| Compound | Space group | Functional | Result |
|---|---|---|---|
| Rb4MgF6 | R-3c | r²SCAN | mean Bader charge (Rb) 0.89 e; mean Bader charge (Mg) 1.78 e; mean Bader charge (F) -0.89 e |
| Cu$_2$Mg$_9$Y | No. 141 | r²SCAN | mean Bader charge (Y) 1.39 e; mean Bader charge (Cu) -4.37 e |
| BaRh2Sn | Pmmn | r²SCAN | mean Bader charge (Ba) 1.25 e; mean Bader charge (Rh) -0.74 e; mean Bader charge (Sn) 0.23 e |
| Gd6RuCl10 | P-1 | r²SCAN+rVV10 | mean Bader charge (Gd) 1.70 e; mean Bader charge (Ru) -2.47 e; mean Bader charge (Cl) -0.78 e |
| LiN$_4$Sc$_2$Ta | No. 42 | r²SCAN | mean Bader charge (Li) 0.89 e; mean Bader charge (Sc) 1.90 e; mean Bader charge (Ta) 2.54 e; mean Bader charge (N) -1.81 e |
| TiPt5Sb | P4/mmm | r²SCAN | mean Bader charge (Ti) 1.72 e; mean Bader charge (Pt) -0.52 e; mean Bader charge (Sb) 0.86 e |
| Ba$_5$F$_2$N$_4$Ta | No. 38 | r²SCAN | mean Bader charge (Ba) 1.36 e; mean Bader charge (Ta) 2.35 e; mean Bader charge (N) -1.77 e; mean Bader charge (F) -0.88 e |
| Au$_2$Zr | No. 139 | r²SCAN | mean Bader charge (Zr) 1.78 e; mean Bader charge (Au) -0.89 e |